First-principles data

compound & symmetry & case & functional & remark & surface energy [J/m2] \\
\hline
Cd$_{2}$Cu$_{9}$Ca (100) & P4/mbm & thickness t = 4.1 Å & r²SCAN+SOC & doubtful: it includes the strain energy of another functional's geometry & 1.4 \\
MoV$_{11}$ (001) & Immm & thickness t = 6.3 Å & SevenNet-l3i5 (machine-learned potential) & - & 2.6 \\